DFT results

formula	system	theory	remark	result
CH3CH2I* → CH2CH2I* + H* on Ru(0001) precovered with 4.9 C2H5/nm²	in-plane cell area 1.02 nm²	RPBE//rev-vdW-DF2	not checked against measurements; an adsorbed state may be short-lived; the layer has a lower arrangement that the search missed; the search may have missed a lower arrangement of the layer	reaction energy (each species adsorbed separately) 1.08 eV
reaction O2* → 2 O* on Al/Cu-terminated η2-CuAl(001) (axes b < c < a)	-	optB88-vdW//rev-vdW-DF2	not checked against measurements	reaction energy (each species adsorbed separately) -4.13 eV
reaction Mo((CH3)3CN)2(N(CH3)2)2* → Mo((CH3)3CN)2(CH3NCH2)(N(CH3)2)* + H* on Mo/Si-terminated tetragonal MoSi2(110)	-	optB88-vdW//rev-vdW-DF2	this method puts whole depositions too far uphill	reaction energy (each species adsorbed separately) 0.15 eV
SiH4* → SiH3* + H* on Mo(110) precovered with 2.7 N(CH3)2/nm²	in-plane cell area 1.12 nm²	r2SCAN+rVV10//rev-vdW-DF2	not checked against measurements; an adsorbed state may be short-lived; it may split as it lands	reaction energy (each species adsorbed separately) -0.47 eV
α-quartz SiO2(10-10) surface with 7.6 vicinal Si-OH groups per nm²	etch step (*O)3Si(OH) + HF(g) + NH3(g) → (*O)3SiF + H2O(g) + NH3(g) (HF replacing OH, with NH3 as the proton's relay), simulation cell of 1.31 nm²	HSE06-D3(BJ)//r2SCAN+rVV10 with a ωB97M-V cluster correction	not checked against measurements	reaction energy (from the separated reactants to the separated products) 0.05 eV; reaction energy (from the separated reactants to the adsorbed products, before desorption) -1.13 eV; desorption energy of both gaseous products 1.18 eV
hydroxylated α-Al2O3(0001), with 15.3 bridging OH per nm²	reaction O-WF5* + H2O → O-WF4(OH)* + HF (co-reactant's ligand exchange; following O-H* + WF6 → O-WF5* + HF; the grafted W is bonded to one O of the surface), 1.37 nm² cell	r2SCAN+rVV10	not checked against measurements; other bonds change too	reaction energy (from the separated reactants to the separated products) -0.03 eV; reaction energy (from the separated reactants to the adsorbed products, before desorption) -0.78 eV; desorption energy of the gaseous product 0.75 eV
the reaction MoCl* → Mo* + Cl* on Si-terminated Mo3Si(110) precovered with 5.9 O per nm²	1.35 nm² cell	r2SCAN+rVV10//rev-vdW-DF2	this method puts whole depositions too far uphill; the layer rearranges into a higher form than its reference, and a lower one may exist	reaction energy (each species adsorbed separately) 0.90 eV
hydroxylated rutile SnO2(110), with 4.7 terminal OH and 4.7 bridging OH per nm²	reaction O-InCl2* + H2O → O-InCl(OH)* + HCl (co-reactant's ligand exchange; following O-H* + InCl3 → O-InCl2* + HCl; the grafted In is bonded to one O and one OH of the surface), 1.29 nm² cell	rev-vdW-DF2//r2SCAN+rVV10	not checked against measurements; other bonds change too; sensitive to the slab's thickness	reaction energy (from the separated reactants to the separated products) 0.55 eV; desorption energy of the gaseous product 0.36 eV
reaction Ti(CH3)2(Cp)* → Ti(CH3)(Cp)* + CH3* on Si/Ti-terminated Ti5Si3(0001)	-	optB88-vdW//rev-vdW-DF2	this method puts whole depositions too far uphill; the program warned about an electronic state	reaction energy (each species adsorbed separately) -0.85 eV
reaction Ti(CH3)2Cp2* + H* → Ti(CH3)Cp2* + CH4* on Si-terminated C49-TiSi2(021) (axes a < c < b)	-	optB88-vdW//rev-vdW-DF2	this method puts whole depositions too far uphill	reaction energy (each species adsorbed separately) -0.08 eV
Pt(111) clean surface	reaction OH* → O* + H* (ligand's decomposition on a metal; following H2O → OH* + H), A = 1.07 nm² per surface cell	r2SCAN+rVV10	not checked against measurements; its electronic state is in doubt	reaction energy 0.22 eV; reaction energy (to the product, at the best site found) -0.04 eV
O loss from cyclo[C(CH2CO)CHCHCHCH]* to the surface, giving cyclo[C(CH2C)CHCHCHCH]* + O*, on Ir(100)	-	RPBE//rev-vdW-DF2	not checked against measurements	reaction energy (each species adsorbed separately) 0.07 eV